Formula; Case; Functional; Remark; d(C-H), q = 0 [angstrom]; C-H stretch harmonic vibrational frequency in the 0 charge state [cm^-1]; Anharmonic C-H stretch wavenumber, charge state 0 [cm^-1]; C-D stretch frequency in the harmonic approximation, charge state 0 [cm^-1]; Anharmonic fundamental C–²H stretch wavenumber, charge state 0 [cm^-1]
C on N's site with added H near the interface of Si3N4 on the polar faces of GaN; 6.0 Å into the GaN from interface 2, the N face, (000-1), of GaN against Si3N4; r2SCAN meta-GGA; "one site in one model; this method missed its lab check"; 1.096; 2999; 2866; 2202; 2130